Calculated properties

Calculations on Cu₂CdSiS₂Te₂ (No. 42) with PET-OMat-S (machine-learned potential) (remark: without LO-TO splitting) yield an ω_max(Γ) of 416 cm-1.
Calculations on neutral Cu at an interstitial site in Ga₂Al₄P₃Sb₃ (No. 6) (48 atoms per supercell, pure elements as reference) with r2SCAN meta-GGA (remark: doubtful) yield a ΔE_f of 1.7 eV.
Calculations on a neutral O vacancy (site 2 of 3) in V3O7 (Pmmn) (40-atom cell) with HSE06+D3(BJ) yield a calculated HOMO-LUMO energy gap ΔE_HL of 1.189 eV.
With optB88-vdW, we obtain for Nb4VTl (Amm2) (remark: doubtful: it includes the strain energy of another functional's geometry) a ΔE_mix vs. Cmmm V₅Tl and Cmmm Nb₅Tl of 39.19 meV/atom.
Calculations on VW₂CN₂ (No. 187) with HSE06 hybrid DFT yield a DOS within ~0.4 eV of E_F of 0.288 states/eV per atom.
With GGA-PBEsol, we obtain for K₄CdBi₂ (No. 166) a calculated bandgap energy of 0.4 eV.
Calculations on Hf₃TaSiGe (No. 39) with GGA-PBEsol yield an incompressibility of 163 GPa.
Calculations on Pt on the Ir site in D019 MoIr₃ (1 in every 18 substituted) with r2SCAN meta-GGA yield a DOS within ~0.4 eV of E_F of 0.641 states/eV per atom.
With r2SCAN meta-GGA, we obtain for a (001) slab of Ta₃Mo (≈11-Å-thick layer, film plane {332} in the underlying cubic frame, outermost Ta exchanged for Hf) a work function φ of 3.5 eV.
With r2SCAN meta-GGA, we obtain for Sc₂AgAl₂ (No. 127) a lattice parameter a of 6.727 Å and a cell length c of 4.334 Å.
With r2SCAN meta-GGA, we obtain for Fe4PtPd2Ni3 (P4mm) a net magnetic moment μ of 1.5 μB/atom.
With HSE06 hybrid DFT, we obtain for Ca₄Zn₂Cd₂AsP₃ (No. 6) a formation energy of -0.8 eV/atom.
Calculations on La₂Au₃ (No. 139) with r2SCAN meta-GGA yield a lattice parameter a of 3.864 Å and a cell length c of 16.85 Å.
Calculations on the (101̄0) ScHfP₂ surface (No. 166) (t_film = 10.6 Å) with r2SCAN+SOC yield a work function φ of 4.1 eV.
With HSE06 hybrid DFT, we obtain for I on the Te site (site 2 of 2) in a sheet of Mo₅S₇SeTe₂ (25% I doping) a calculated widest DOS gap near the Fermi level E_F of 1.249 eV, a calculated HOMO-LUMO energy gap ΔE_HL of 0.000 eV, a total magnetization of the cell of 1 μ_B and a maximum site-projected spin moment of 0.428 μ_B.
Calculations on AgGeSeS₂ (No. 12) with rVV10 yield an atomic volume of 24 Å^3/atom.